DFT results

Within HSE06 ΔSCF on r²SCAN geometries, La on Zr's site next to Y on Hf's site in HfZrO4 in Pc (polar orthorhombic phase, Hf and Zr in alternate (001) planes, charge 0, atom: Y with 7 O at 2.20 to 2.34 Å, part of the defect) (remark: such values missed their lab check, which had only other elements) is found to have an Y 3d core-level binding energy shift relative to substitutional Y on the Hf site in charge state -1 of 0.21 eV.
the reaction NiCp(NO)(g) + HCHO(g) → Ni(s) + 5/2 C2H2(g) + CO(g) + H2(g) + NO(g) was studied in r²SCAN+rVV10//rev-vdW-DF2 (remark: this method missed its lab check, putting depositions too far uphill), where its electronic energy of reaction equals 6.80 eV, its free energy change of the reaction at 200 °C, 1 bar of each gas equals 3.77 eV, its free energy change of the reaction at 300 °C, 1 bar of each gas equals 3.23 eV and its free energy change of the reaction at 400 °C, 1 bar of each gas equals 2.68 eV.
Interstitial O at the As core of the 30° Shockley partial in BAs in F-43m (Burgers vector 1/6⟨112⟩, line along ⟨110⟩, glide plane (111), core structure: glide set, with its core atoms paired along the line, one defect per 13.5 Å of line) was studied in HSE06 on r²SCAN geometries (remark: the same calculation in r2SCAN missed its lab check in Si), where its binding energy to the dislocation in charge state 0 (positive = attractive) equals 1.78 eV.
Within rev-vdW-DF2, the band of the twist of CH2 bonded to C and Si (mixed with the rock of CH3 bonded to C; the higher in wavenumber of 2 such; one mode per cell) at the reacting site after the step Si-H* + Si(nPr)Cl3 → Si-Si(nPr)Cl2* + HCl on Si(100)-(2×1):H with one H bonded to each Si of every dimer (1.2 nm² per periodic cell) (remark: not checked against measurements; the product may have lower forms) is found to have an IR intensity per cell with the field normal to the surface of 1.0 km/mol.
Within rev-vdW-DF2, SiHCl2 adsorbed on Si-terminated NbSi2(10-12) precovered with 5.2 I per nm² (slab cell with a surface area of 1.53 nm²) is found to have a net QTAIM charge on the adsorbate of -0.21 e, an adsorbate-induced work function change of 0.19 eV and an upper end of the adsorbate's harmonic vibrational spectrum of 2160 1/cm.
interstitial H in a non-crystalline In-Sn-Zn mixed oxide (In:Sn:Zn = 3:1:2 by moles of metal) was studied in HSE06 (relaxed in HSE06) (remark: a learned potential made the glass; not checked against measurements; some of its traps are shallow in r2SCAN, and may ionise in a larger cell), where its site-to-site standard deviation of the energy difference between the OH configuration with two adjacent trapped electrons and the hydride configuration (q = -1) equals 0.38 eV.
Within PBEsol, the band of the antisymmetric C-H stretch of CH3 bonded to N (the higher in wavenumber of 2 such; 5 modes per cell) at the reacting site after the step O-H* + HfCp(NMe2)3 → O-Hf(NMe2)3* + CpH on α-cristobalite SiO2(101) slab bearing 4.9 single silanols (≡Si-OH) per square nanometer of surface (1.6 nm² per periodic cell) (remark: such values missed their lab check in r2SCAN+rVV10; the product may have lower forms) is found to have an intensity-weighted band centre (harmonic) of 2999 1/cm.
An ordered monolayer of the sulfonic acid C4H10O3S (R-SO3H → RSO3* + ½ H2, R = butyl) on clean RuAl(110) was studied in r²SCAN+rVV10 on rev-vdW-DF2 geometries (remark: not checked against measurements; r2SCAN+rVV10's magnetism here may be an artefact; a small difference, which magnifies errors), where its reaction energy per additional molecule as coverage goes from 3.19 to 3.99 nm⁻² (negative if favourable) equals -1.7 eV.
the transition state in the aqueous cleavage of the Zr-O bond of Zr(OH)3-OZr(OH)3 (a cluster model of ZrO2) by OH⁻ (2 further explicit waters, etchant at 1 mol/L, hydrolysis; at this point: Zr-O breaks) was studied in B3LYP-D4/C-PCM, where its r(Zr–O_leaving) equals 3.249 angstrom and its modulus of the imaginary frequency ωi equals 104 1/cm.
Within r²SCAN+rVV10, Ga- and V-codoped o-ZrO2 (Pca2₁), Ga at 3.12% and V at 3.12% of the cation sublattice (stress-free, Zr30GaVO64 SQS supercell, one configuration) (remark: not checked against measurements) is found to have an orientationally averaged ε∞ of 5.12.
Within RPBE//r²SCAN+rVV10, the etch step (*Ge)SiH2F → *GeH + SiHF(g) (SiHF leaving) on Ge(111) with a single hydrogen atom chemisorbed on each first-layer germanium atom (A_cell = 1.25 nm²) (remark: r2SCAN+rVV10 missed its lab check on desorption) is found to have a reaction energy for infinitely separated products of 2.05 eV.
An ordered monolayer of the thiol C12H23F3S (R-SH → RS* + H*, R = 12,12,12-trifluorododecyl, H* on a surface anion) on clean AlN(10-10) (coverage 2.59 molecules nm⁻², 2 per surface cell) was studied in rev-vdW-DF2 (remark: this kind of calculation missed its lab check; such changes were mostly too negative), where its ΔΦ (vacuum level shift, no band bending) equals -0.05 eV.